Simulation summary

When Ru(hfac)2(CO)2/N2H4 thermal ALD of Ru on Ru(0001) (doses: 10 Pa for 2 s then 100 Pa for 10 s, with 5 s purges, hfac: hexafluoroacetylacetonate) is calculated with a mean-field microkinetic model on r2SCAN+rVV10//rev-vdW-DF2 (worse than guessing on published processes) (remark: this model missed its lab check; the model has no sink for the precursor's carbon, so any that stays limits growth; no sign that the precursor is stable), the maximum ALD window temperature in a 50–400 °C scan is 400 °C.